When an ordered monolayer of the phosphonic acid C8H19O3P (R-PO(OH)2 → RPO3* + H2, R = octyl) on clean Ni(111) (coverage 3.85 molecules nm⁻², 1 per surface cell) is calculated with r²SCAN+rVV10 on rev-vdW-DF2 geometries (remark: not checked against measurements; uncertain by about 0.2 μB), the adsorption-induced change in the spin magnetic moment of the ferromagnetic slab is 0.3 μB per molecule.